Computed values

When the (010) facet of CaLa2HfO6 (P21/c, no. 14) (9.0 Å film) is calculated with r²SCAN, the surface energy is 1.13 J/m2.

When the (110) facet of CoAgCu (C2/m, no. 12) (10.1 Å film) is calculated with r²SCAN, the surface energy is 1.45 J/m2.

We ran r²SCAN on the (010) facet of NbCrTe5 (P21/m, no. 11) (9.3 Å film) (remark: doubtful: it includes the strain energy of another functional's geometry) and found that its surface energy is 0.62 J/m2.

We ran DFT-LDA on the (11-20) facet of Hf4InC2Sb (P-6m2, no. 187) (6.7 Å film) (remark: doubtful: it includes the strain energy of another functional's geometry) and found that its surface energy is 2.34 J/m2.

We ran optB88-vdW on the (110) facet of MgPt2Al (P4/mmm, no. 123) (6.1 Å film) (remark: doubtful: it includes the strain energy of another functional's geometry) and found that its surface energy is 1.58 J/m2.

When the (110) surface of Hf2VPt (P4/mmm) (9.2 Å film) is calculated with MACE-MPA-0 (machine-learned potential), the surface energy is 1.68 J/m2.

We ran BEEF-vdW on the (100) facet of SrAu2P (I-4m2, no. 119) (6.5 Å film) and found that its surface energy is 0.67 J/m2.

When the (110) facet of Fe5GaAl4 (P4/mmm, no. 123) (6.0 Å film) is calculated with r²SCAN (remark: doubtful: the reference from which the result counts may be unsound), the surface energy is 1.53 J/m2.

When the (311) facet of Pu3Ga (Pm-3m, no. 221) (4.0 Å film) is calculated with DFT-LDA (remark: not the ground state), the surface energy is 1.66 J/m2.

When the (0001) facet of Ti2Pt3Zn2 (R-3m, no. 166) (19.9 Å film) is calculated with GGA-PBEsol, the surface energy is 0.98 J/m2.

When the (11-20) facet of Ga2Al2NP3 (R3m, no. 160) (3.7 Å film) is calculated with SevenNet-0+D3(BJ) (machine-learned potential), the surface energy is 0.71 J/m2.

We ran HSE on the (110) facet of ScPt2In (P4/mmm, no. 123) (21.9 Å film) (remark: doubtful: it includes the strain energy of another functional's geometry) and found that its surface energy is 0.98 J/m2.

We ran PET-OMAD-S (machine-learned potential) on the (010) surface of Pd8Zn3P2 (Cmmm) (12.7 Å film) and found that its surface energy is 1.58 J/m2.

When the (010) facet of Au2GeBi2 (P-1, no. 2) (12.0 Å film) is calculated with GGA-PBEsol, the surface energy is 0.64 J/m2.

When the (001) facet of NiPt (I41/amd, no. 141) (5.7 Å film) is calculated with HSE (remark: doubtful: it includes the strain energy of another functional's geometry), the surface energy is 1.77 J/m2.

We ran HSE12+SOC on the (100) facet of Sc2In2GaN5 (C2/m, no. 12) (9.2 Å film) (remark: doubtful: it includes the strain energy of another functional's geometry) and found that its surface energy is 3.08 J/m2.

We ran GGA-PBEsol on the (100) facet of MgHf2In3 (Cmmm, no. 65) (6.2 Å film) and found that its surface energy is 1.52 J/m2.

We ran OFR2 on the (111) facet of vacancy-ordered double perovskite cesium tellurium bromide (18.8 Å film) (remark: doubtful: it includes the strain energy of another functional's geometry) and found that its surface energy is 0.09 J/m2.

We ran r2SCAN+rVV10 on the (110) facet of Ti5Ru4Rh (P4/mmm, no. 123) (8.6 Å film) and found that its surface energy is 2.86 J/m2.

We ran HISS+SOC on the (100) surface of La2ScGe2 (P4/mbm) (11.2 Å film) (remark: doubtful: it includes the strain energy of another functional's geometry) and found that its surface energy is 1.32 J/m2.

We ran HSE12 on the (010) surface of Al2BAs3 (Imm2) (22.8 Å film) (remark: doubtful: it includes the strain energy of another functional's geometry) and found that its surface energy is 1.08 J/m2.

We ran PET-OMat-S (machine-learned potential) on the (010) surface of TiCo3Al2 (Cmmm) (18.3 Å film) and found that its surface energy is 2.06 J/m2.

We ran HSE12 on the (100) surface of RhPt5 (Cmmm) (5.8 Å film) (remark: doubtful: it includes the strain energy of another functional's geometry) and found that its surface energy is 2.06 J/m2.

When the (100) facet of Tl2HgGeTe4 (I-42m, no. 121) (12.5 Å film) is calculated with PET-OMAD-S (machine-learned potential), the surface energy is 0.17 J/m2.

We ran r²SCAN on the (100) facet of Hf5TiN5 (C2/m, no. 12) (9.4 Å film) and found that its surface energy is 2.98 J/m2.

When the (10-11) surface of Co3Ge2 (R-3m) (4.2 Å film) is calculated with LDA+SOC (remark: doubtful: it includes the strain energy of another functional's geometry), the surface energy is 1.92 J/m2.

When the (10-10) facet of InSbTe2 (R-3m, no. 166) (3.8 Å film) is calculated with HSE (remark: doubtful: it includes the strain energy of another functional's geometry), the surface energy is 0.27 J/m2.

When the (100) facet of Ta2MoSi2 (P4/mbm, no. 127) (6.5 Å film) is calculated with HSE (remark: doubtful: it includes the strain energy of another functional's geometry), the surface energy is 2.58 J/m2.

When the (10-10) facet of Mg2MnNi3 (P63/mmc, no. 194) (4.2 Å film) is calculated with HISS (remark: doubtful: it includes the strain energy of another functional's geometry), the surface energy is 1.18 J/m2.

We ran HSE on the (110) surface of MgRh2Si (Fm-3m) (8.4 Å film) (remark: doubtful: it includes the strain energy of another functional's geometry) and found that its surface energy is 1.58 J/m2.

We ran r²SCAN on the (110) facet of In4HgSe3 (Pmn21, no. 31) (12.0 Å film) and found that its surface energy is 0.33 J/m2.

When the (001) facet of TaW3Mo8 (Immm, no. 71) (4.7 Å film) is calculated with r²SCAN, the surface energy is 3.78 J/m2.